compound  space group  system  method  remark  result
bare monoclinic ZrO2(-111)  -  surface Zr atom (bonded to 6 O, and to Cl of the adsorbate; 0.9 Å below the adsorbate-free surface's top heavy atom; one of 2 alike) beside intact adsorbed SiCl4, coverage 0.75 per nm²  r2SCAN on r2SCAN+rVV10 geometries  at best metastable, as a reacted form is lower  Bader effective charge of zirconium in the ground state 2.65 e; Bader atomic charge q(Zr) in the core-hole final state, hole charge counted 2.68 e
the aqueous conversion of [Sn(HSO4)(SO4)(OH)(H2O)3] (octahedral, singlet, ligand bound by 2 sulfuryl O, protonated at sulfuryl O) to [Sn(HSO4)2(OH)2(H2O)2] (octahedral, singlet, ligand bound by 2 sulfuryl O, protonated at sulfuryl O ×2)  -  balanced by liquid water; ligand, in any protonation state: sulfate  LC-ωPBE-D3(BJ)/SMD//B3LYP-D4 with no outer waters  not checked against measurements  standard free energy change ΔG° at 25 °C 11.7 kJ mol⁻¹
SiO2 on 4H-SiC(11-20)  -  C atom (bonded to 1 C at 1.51 Å and 3 Si at 1.96 to 1.99 Å; 1.6 Å from the defect's centre; 5.5 Å into the 4H-SiC from the interface) at a Si vacancy (charge +2; 6.8 Å into the 4H-SiC from the interface) in a stack  PBEsol ΔSCF on HSE06 geometries  atoms' shifts narrowly missed their lab check; one small model of the interface; atoms move off their sites  C 1s binding energy shift with respect to the average in the interior of defect-free 4H-SiC 1.64 eV; ΔE_init(C 1s) relative to the mean binding energy inside defect-free 4H-SiC 1.85 eV; C 1s final-state shift with respect to the mean line in the interior of pristine 4H-SiC -0.21 eV
CH2OH adsorbed on Rh(211) precovered with 1.7 (MeCp) per nm²  -  1.78 nm² cell  rev-vdW-DF2  this method missed its lab check on clean surfaces; the layer has a lower arrangement that the search missed; the clean surface's cell may differ in width  change in adsorption energy relative to the clean surface (positive = weaker binding) 0.08 eV
MgZn3Se4  P-43m  Ir on Zn's site, an ordered alloy  HSE06  -  shortest Ir–Se separation, defect charge +2 2.38 Å; distance of the Ir atom from the lattice site, charge +2 0.02 Å; shortest Ir–Se separation, defect charge +1 2.43 Å; distance of the Ir atom from the lattice site, charge +1 0.02 Å; shortest Ir–Se separation, defect charge 0 2.47 Å; distance of the Ir atom from the lattice site, charge 0 0.00 Å
α-cristobalite SiO2(101) with a single-silanol density of 4.9 nm⁻²  -  reaction O-W(NtBu)2(NMe2)* + H2O + H2O → O-W(NtBu)2(OH)* + HNMe2 + H2O (co-reactant's ligand exchange; following O-H* + W(NtBu)2(NMe2)2 → O-W(NtBu)2(NMe2)* + HNMe2; the grafted W is bonded to one O of the surface), 1.63 nm² cell  r2SCAN+rVV10  charges from the smooth valence density  Bader atomic charge on the reacting W centre at the saddle point 2.59 e; Bader atomic charge on the reacting N centre at the saddle point -1.23 e
bare Ir(111)  -  ordered monolayer of the phosphonic acid C7H9O3P (R-PO(OH)2 → RPO3H* + ½ H2, R = benzyl), 5.24 molecules per nm², 2 per cell  optB88-vdW on rev-vdW-DF2 geometries  not checked against measurements; a thicker slab probably binds a little more strongly  average reaction energy per adsorbate (uncoated surface and gas as reference, negative = favourable) -1.57 eV
gas-phase reaction Hf(CH3O)(MeCp)2(CH3) + Si(O)(OSiH3)2 → Hf(OSi(OSiH3)2(cyclo[C(CH3)CHCHCHCH]))(CH3O)(MeCp)(CH3)  -  second reactant: a molecular model of a silanone, which is an Si=O; surface modeled: silica  ωB97M-V//ωB97X-D3(BJ)  not checked against measurements  singlet TS enthalpy relative to isolated reactants (T = 298 K) 6.0 kJ mol⁻¹
bond scission of adsorbed CF2 that gives CF* and F* on platinum (111)  -  -  rev-vdW-DF2  -  C–F distance in the transition state, breaking bond 2.06 Å; imaginary frequency of the transition state (magnitude, rigid slab) 240 cm^-1; net QTAIM charge on the adsorbate in the transition state -0.48 e; E_ZPE(TS) − E_ZPE(IS) -0.05 eV
4H-SiC  P63mc, #186  silicon-site vanadium neighboring a silicon monovacancy, on the hexagonal site of Si and the quasi-cubic site of Si, net spin 1 μB at charge 0 and 2 μB at charge -1  DD-r2SCAN  the same atoms are lower as another defect; the spin is unsure; may be a broken-symmetry spin state; such values missed their lab check  E_rel (q = 0, from the q = -1 geometry) 0.27 eV; Huang–Rhys factor on the q = 0 potential energy surface, starting from the q = -1 structure 4.0; effective harmonic phonon energy of the q = 0 potential energy curve in the 0/-1 configuration coordinate diagram 56 meV; E_rel (q = -1, from the q = 0 geometry) 0.26 eV; Huang–Rhys factor on the q = -1 potential energy surface, starting from the q = 0 structure 3.9; effective harmonic phonon energy of the q = -1 potential energy curve in the 0/-1 configuration coordinate diagram 55 meV
antipolar orthorhombic (Pbca) ZrO2 with La on 6.25% of the cation sites and compensating vacancies on 1.56% of the O sites  -  clamped to the polar phase's (111) plane at +3% biaxial strain, in its own lowest orientation, one quasi-random Zr30La2O63 cell  HSE06 on r2SCAN+rVV10 geometries  not checked against measurements  calculated bandgap energy (counting any defect levels) 5.22 eV
isolated Pd adatom on the clean p(2×2) buckled-dimer Si(100) surface  -  -  r2SCAN+rVV10  this method missed its lab check on metal adatoms; one such structure, met by chance  adsorption energy of the atom from vacuum, after it has incorporated into or reconstructed the surface -5.013 eV
CH2C(O)CHC adsorbate on Ni2Al3(10-11), Al-terminated  -  -  rev-vdW-DF2  -  sum of net atomic Bader charges over the adsorbate -3.73 e; adsorption-induced work function shift Δφ for a surface area of 1.21 nm² per adsorbate -0.02 eV; highest harmonic vibrational frequency of the adsorbate 3045 cm^-1
regular Si-O bond near the interface of HfO2/nitrided SiO2 on Si(001)  -  1.4 Å into the amorphous SiO2 from interface 2, the first interface of SiO2 with HfO2, total charge 0, reaction: among the atoms of Si-O + a free H atom, a step that breaks Hf-O and Hf-O and forms Hf-O, Hf-O, Hf-O and O-H  RPBE  one path at one site in one model; a more direct path may be much lower; the path may cross electronic states; may include a change elsewhere in the stack; not checked against measurements  energy of the transition state relative to the neutral site alone and a free H atom 1.01 eV
breaking of the germanium–germanium bond in GeH(GeH3)(OH)-GeH3 (a molecular model of germanium) by the OH⁻ anion with the N(CH3)4⁺ cation in water  -  3 further explicit waters, etchant at 1 mol/L, its parts already together, associative path  LC-ωPBE-D3(BJ)/SMD//B3LYP-D4  this method missed its lab check; the vibrations don't confirm a saddle  ΔG‡ of TS2 (Ge–Ge scission, 25 °C) measured from the separated reactants 74.7 kJ mol⁻¹
bare Cu(111)  -  Si atom (bonded to 3 H and N, and to 2 Cu of the surface) of intact adsorbed SiH3(NMe2), coverage 1.14 per nm²  PBEsol ΔSCF on r2SCAN+rVV10 geometries  not checked against measurements  core-level Si 2p3/2 binding-energy shift (relative to Si bonded to 3 H and N in gaseous SiH3(NMe2), after adding the adsorbate-free surface's work function) -1.18 eV
theta-Al2O3  -  aluminum-site magnesium neighboring an aluminum monovacancy, charge -1, spin 3/2, on the Al site with 4 O at a mean 1.77 Å and the Al site with 6 O at a mean 1.93 Å, about Cs symmetry, nucleus: O with 3 Al at 1.93 to 1.97 Å, 8.94 Å from the atom with the most spin  r2SCAN on HSE06 geometries  the ground state is unsure  oxygen-17 quadrupole coupling constant (QCC) -12.5 MHz; spin density integrated over the atom's Voronoi cell 0.739 electrons
amorphous In-Ga oxide (In:Ga = 2:1)  -  O atom (neighbours Ga at 1.84 Å (which has 4 O), Ga at 1.86 Å (5 O), In at 2.05 Å (6 O); 3.53 Å from the defect) at an O vacancy with one H 4.3 Å away (charge -1; as H on metal; the missing O was bonded to 2 In and 1 Ga; the metals nearest to the vacant site are In at 1.8 Å, In at 2.0 Å, In at 2.2 Å, In at 2.3 Å and In at 3.8 Å)  r2SCAN  not checked against measurements; a learned potential made the glass; it may ionize in a larger cell; metals trap two of the electrons, and in HSE06 such forms are almost never as stable as charge +1; without the cell's charged background, about 0.2 eV higher per unit of positive charge; with the core hole its sign may differ  O 1s binding energy shift without final-state effects, relative to the O average in the defect-free film -0.86 eV; initial-state chemical shift of the O 1s XPS binding energy from the same atom's defect-free value -0.48 eV
bulk CaF2  Fm-3m  etch reaction CaF2(s) + CH3OH(g) → CaF(OCH3)(g) + HF(g)  rev-vdW-DF2//r2SCAN+rVV10  only r2SCAN+rVV10 has a lab check's verdict  overall ΔE per removed atom 4.77 eV
anatase TiO2  I41/amd, #141  titanium-site chromium, charge 0, spin 1, about C2v symmetry, nucleus: Cr with 6 O at 1.77 to 2.06 Å, part of the defect and with the most spin  HSE06  transition-metal guests' couplings missed their lab check; the orbital term is left out, and may be large  ⁵³Cr isotropic hyperfine parameter a 30.0 MHz; chromium-53 anisotropic hyperfine coupling T (A∥ = a_iso + 2T) -13.2 MHz
amorphous In-Zn oxide (In:Zn = 1:3)  -  O atom (neighbours Zn at 2.01 Å (which has 4 O), Zn at 2.02 Å (4 O), In at 2.17 Å (5 O), In at 2.36 Å (5 O); 2.58 Å from the defect) at an O vacancy (charge +2; the missing O was bonded to 2 In and 2 Zn; nearest metals In at 2.4 Å, In at 2.5 Å, Zn at 2.5 Å, Zn at 2.9 Å and Zn at 2.9 Å)  r2SCAN with half a core hole  such values missed their lab check; a learned potential made the glass  shift in the O K-edge absorption threshold with respect to the same atom without the defect -0.32 eV; O K-edge absorption centroid shift relative to the same atom without the defect -0.28 eV
Mo3Si  Pm-3n, #223  unsupported (100) film with a thickness of 0.92 nm, made, 7 atomic layers, both faces Mo/Si-terminated, 300 K, current along the more conductive in-plane <100> axis  PBEsol on rescaled r2SCAN geometries  not checked against measurements  conductance per unit width in the ballistic limit 8.51 G₀/nm; ballistic conductance normalised to cross-sectional area 0.723 ×10¹⁵ S/m²; ballistic conductance per unit area relative to bulk 0.892; conductivity normalised by its bulk value at the same constant τ 0.578
amorphous InGaO_x (In/Ga = 1/1)  -  O atom (neighbours Ga at 1.86 Å (which has 5 O), In at 2.07 Å (4 O), In at 2.16 Å (5 O); 2.78 Å from the defect) at an O vacancy (charge 0; the missing O was bonded to 3 In and 1 Ga; nearest metals Ga at 1.6 Å, In at 2.1 Å, In at 2.3 Å, In at 2.6 Å and In at 3.2 Å)  r2SCAN with a full core hole  such values missed their lab check; a learned potential made the glass  shift in the O K-edge absorption threshold with respect to the same atom without the defect -0.09 eV; O K-edge absorption centroid shift relative to the same atom without the defect -0.13 eV
cyclo[C(CH3)(SiI3)CHCHCHCH](ads) → MeCp(ads) + SiI3(ads) on HfSi(210) with Si termination (b < c < a setting)  -  -  harmonic transition-state theory on rev-vdW-DF2  this method missed its lab check on barriers; an adsorbate has partly split; it probably has a faster way to split; further bonds break past the saddle  decadic logarithm of the forward rate coefficient in s⁻¹ at 200 °C 8.2; decadic logarithm of the forward rate coefficient in s⁻¹ at 300 °C 9.2; decadic logarithm of the forward rate coefficient in s⁻¹ at 400 °C 9.9; log10 of the reverse reaction rate per site in s⁻¹ at unit coverages and 300 °C -6.8
wurtzite Al0.75Sc0.25N doped with Hf (6.25% of cation sites), charge-compensated by cation vacancies (2.08% of cation sites)  -  (0001) film at +2% biaxial strain, one quasi-random Al32Sc12Hf3N48 cell, uniform polarization reversal through the layered hexagonal structure  r2SCAN+rVV10  not checked against measurements  energy barrier to polarisation reversal, ΔE_b 99.1 meV per formula unit; energy of the switched state relative to the initial state, with the dopant sites unchanged 8.1 meV per formula unit; c-axis spontaneous polarization, half the polarization change on switching 86.8 μC/cm2
rutile GeO2  P42/mnm  Si on Ge's site next to a vacancy of O, charge 0, C2v symmetry, local vibrational mode: the 2nd highest of 2, in a phonon gap  HSE06 at r2SCAN's lattice  its lab check passed, but had no case like this; may lie within the host's longitudinal optical band  mode frequency (harmonic) 480 cm^-1
amorphous InZnO_x (In/Zn = 1/2)  -  O atom (neighbours In at 2.04 Å (which has 5 O), Zn at 2.07 Å (5 O), In at 2.09 Å (6 O)), defect-free, quenched sample 1, 1 eV broadening, energy scale calibrated to ZnO's measured peak  r2SCAN with a full core hole  such values missed their lab check; a learned potential made the glass  oxygen K-edge photoabsorption onset (defined by σ reaching 0.25 Mb) 531.03 eV; centroid energy of the O K-edge absorption spectrum between 528 and 548 eV 538.27 eV; E_peak (O K-edge XAS, peak 1 of 3) 532.9 eV; absorption peak position E_peak at the O K edge (peak 2 of 3) 535.0 eV; O K-edge XANES peak position (peak 3 of 3) 540.5 eV
decomposition of chemisorbed or physisorbed SiF2I2 to surface-bound SiF2I and I on Co/Si-terminated CoSi2(110)  -  -  r2SCAN+rVV10//rev-vdW-DF2  not checked against measurements  reaction energy at infinite separation of the adsorbed species -1.77 eV
S-doped GaSb (F-43m, 2.7×10²⁰ cm⁻³, 1.56% of Sb sites substituted)  -  periodic array of neutral dopants, at the undoped r2SCAN+rVV10 lattice, no spin-orbit coupling  r2SCAN  not checked against measurements  undoped-host L-valley offset E_L − E_c 0.194 eV; E_Δ − E_CBM (undoped, valley at k = 0.81 k_X) 0.558 eV
the reaction AlH(N(CH3)2)* → AlH* + N(CH3)2* on Al/Cu-terminated η2-CuAl(001) (axes b < c < a)  -  -  harmonic transition-state theory on rev-vdW-DF2  this method missed its lab check on barriers  decadic logarithm of the forward rate coefficient in s⁻¹ at 200 °C 2.5; decadic logarithm of the forward rate coefficient in s⁻¹ at 300 °C 4.3; decadic logarithm of the forward rate coefficient in s⁻¹ at 400 °C 5.6; log10 of the reverse reaction rate per site in s⁻¹ at unit coverages and 300 °C 6.9
non-crystalline In–Ga–Zn oxide with [In]:[Ga]:[Zn] = 2:1:1  -  In atom (bonded to 6 O; 3.79 Å from the defect) at an O vacancy holding one H (charge -1; as H on metal; the missing O was bonded to 1 In, 1 Ga and 1 Zn; nearest metals Ga at 1.5 Å, In at 1.9 Å, Zn at 2.4 Å, Ga at 3.4 Å and Ga at 3.6 Å)  LAK on r2SCAN geometries  such values missed their lab check, which had only other elements; a learned potential made the glass; it may ionize in a larger cell; metals trap two of the electrons, and in HSE06 such forms are almost never as stable as charge +1  nuclear quadrupole interaction constant C_Q(¹¹⁵In) 114 MHz
an extra Ni atom in amorphous Zr2Al2O7  -  charge +1, Fermi level at mid-gap, mean over cells' lowest sites  HSE06 on r2SCAN geometries  not checked against measurements; a learned potential made the glass  E_sol vs. isolated Ni atom -3.05 eV